First-principles data

HLE17 gives SrO2 (Pnma) (+0.5% biaxial strain in the (010) plane) (remark: doubtful: the k-points may have missed a band edge, or a crossing of bands) a mean electron mass of 1.41 m_e. DFT-PBEsol gives In₂SnGeGa₂Se₆ (Amm2) an energy of formation of -0.36 eV/atom.